{"compound": "Fe2Co5Ni2Pd3", "space_group": "C2/m", "method": "PBEsol", "electronic DOS in a window of about ±0.4 eV centered on the Fermi energy [states/eV per atom]": 0.979, "spin polarization ratio near the Fermi energy [%]": -63.29, "largest atomic spin magnetic moment [Bohr magnetons]": 2.892, "E_mix (ref. Fe2Co5Ni5 and Fe2Co5Pd5, both C2/m) [meV atom⁻¹]": 8.708}